Calculated properties

rhombohedral MoO2F2 in #161 | r2SCAN meta-GGA | density: 3.57 g/cm³ | energy above competing phases: 24 meV/atom | cohesive energy: 5.01 eV/atom; vs experiment: MoO2F2 (phase not stated): density 3.49 g/cm³ (298 K)
cubic SnCuSc in #216 | HSE06 hybrid DFT | net magnetic moment: 0.00 μB/atom